Simulation summary

| crystal | symmetry | case | functional | result |
|---|---|---|---|---|
| KNbO3 | P4mm | +2% biaxial strain in the (110) plane | GLLB-SC | computed E$_{gap}$ 3.70 eV |
| ordered Si$_{0.5}$Ge$_{0.5}$ | P$\bar{6}$m2 | +1.5% biaxial strain in the (10-10) plane | evGW0@r2SCAN | computed direct gap E$_g$,dir 1.365 eV |